Calculated properties

Crystal; Symmetry; System; Functional; Remark; Result
cubic Ba₃SiO; Pm-3m; -; DFT-PBEsol; -; volume 30 Å³/atom
orthorhombic Ti₂Cl₃Br₃; Amm2; +1.5% (010) biaxial strain; r2SCAN+D3(BJ); -; calculated band gap 0.5 eV
orthorhombic RhSbS; Pmn2₁; uniaxial strain ε = -1.5% along [100]; DFT-HSE06; doubtful; calculated smallest direct gap 1.523 eV
triclinic C₄H₁₀O; P1; pressure: 1.5 GPa; r2SCAN+D3(BJ); without LO-TO splitting; highest zone-center phonon 3393 cm-1
BiS2; C2/m; -; PBEsol+D3; -; calculated smallest direct gap 1.094 eV
B2 RuGa; -; +1.5% (001) biaxial strain, out-of-plane dimension fixed; PET-OMAD-S (machine-learned potential); without LO-TO splitting; highest zone-center phonon 207 cm-1
orthorhombic Si₂C₃; Imm2; pressure: 3 GPa; DFT-HSE06; -; density of states within about 0.2 eV of the Fermi level 0.084 states/eV per atom
rhombohedral Sc₂SbSe; R-3m; -1.2% (11-20) biaxial strain; DFT-r2SCAN; -; "density of states within about 0.2 eV of the Fermi level 0.471 states/eV per atom; mean Fermi velocity 5.058 10⁵ m/s; energy relative to the unstrained cell 3.180 meV/atom; mean in-plane stress, positive in tension -1.895 GPa"
rhombohedral CoMnF₆; R-3; -; CHGNet 0.3.0 (machine-learned potential); -; volume 13 Å³/atom
monoclinic FeCo₂Te₄; C2/m; -; PET-OMat-S (machine-learned potential); -; volume 20 Å³/atom
hexagonal Hf₃TiBi₂As₂; P-6m2; -; DFT-r2SCAN; -; formation energy -0.7 eV/atom
monoclinic C₄H₁₂Br₄CuN₂; C2/c; pressure: 12 GPa; SevenNet-0+D3(BJ) (machine-learned potential); doubtful: it relaxed to a cell whose proportions differ from the given one's by over 8%; lowest optical phonon at the zone centre (negative if imaginary) 39.04 cm⁻¹
trigonal TiZrVS₆; P3m1; -; DFT-HSE06; -; largest spin moment on one atom 1.269 μB
CuMnPO5; P-1; -; DFT-r2SCAN; doubtful; electron effective mass 2.51 m_e
tetragonal CaScAl₆; P4/mmm; +1.5% (001) biaxial strain; PET-OMat-S (machine-learned potential); -; "energy relative to the unstrained cell 3.819 meV/atom; mean in-plane stress, positive in tension 2.136 GPa"
monoclinic Sb₂Ga₂SSe₅; Cm; uniaxial strain ε = +1.5% along [001]; PBEsol+D3(BJ); -; calculated smallest direct gap 0.659 eV
rhombohedral Pb₃Hg₂Se₅; R-3m; -; MACE-MPA-0 (machine-learned potential); without LO-TO splitting; highest zone-center phonon 150 cm-1
monoclinic PbSbSe₂I; C2/m; -; B3PW91; -; calculated band gap 1.7 eV
monoclinic Na₂ScTiO₄; P2/m; +0.8% (001) biaxial strain; DFT-r2SCAN; -; "density of states within about 0.2 eV of the Fermi level 0.244 states/eV per atom; spin polarisation near the Fermi level 99.66 %; largest spin moment on one atom 0.816 μB; mean in-plane stress, positive in tension 2.384 GPa"
tetragonal NaGaTe₂; P-4m2; -; DFT-HSE06; -; calculated band gap 1.1 eV
monoclinic Rb₂HfCl₄Br₂; C2/m; -; PET-OMat-S (machine-learned potential); -; bulk modulus 7 GPa
monoclinic CaPdSi; P2₁/c; -; MACE-MPA-0 (machine-learned potential); -; bulk modulus 60 GPa
trigonal Cd₄SeTe₃; P3m1; -; DFT-r2SCAN; -; formation energy -0.6 eV/atom
tetragonal RbReO₄; I4₁/a; -; DFT-HSE06; -; calculated smallest direct gap 5.820 eV
VZn3; P63/mmc; -; DFT (LDA); -; magnetic moment 0.0 μB/atom
cubic KYHfTiO₆; F-43m; -; DFT-PBEsol; -; volume 12 Å³/atom
CsPbGeO3F; P-6m2; -; DFT-HSE06; -; formation energy -1.6 eV/atom
tetragonal MgAg₂SnSe₄; I-42m; +0.75% (110) biaxial strain; vdW-DF2; -; volume 31 Å³/atom
triclinic NO₂; P-1; pressure: 6 GPa; HSE06+D3; -; electron effective mass 1.90 m_e
rhombohedral CuPdSn₆; R-3; -; SevenNet-l3i5 (machine-learned potential); -; "elastic constant C44 5.94 GPa; Poisson's ratio (Hill average) 0.446; longitudinal speed of sound in a polycrystal 2.839 km/s; transverse speed of sound in a polycrystal 0.887 km/s; elastic Debye temperature 103.3 K"
orthorhombic B₆NP₅; Pmm2; -; GFN1-xTB (tight binding); -; "longitudinal speed of sound in a polycrystal 10.50 km/s; transverse speed of sound in a polycrystal 6.047 km/s; elastic Debye temperature 902.1 K"
rhombohedral PbCdSTe; R3m; -; DFT-HSE06; -; calculated band gap 1.1 eV